First-principles data

Formula, System, Theory, C_Q(²⁵Mg) [MHz], Voronoi spin population of the atom [electrons]
periclase (MgO), "Pd_Mg defect, charge +1, spin 1/2, about D4h symmetry, nucleus: Mg with 6 O at 2.07 to 2.20 Å, 4.24 Å from the atom with the most spin, mean of 4 alike", DD-PBE0 on HSE06 geometries, 4.55, 0.001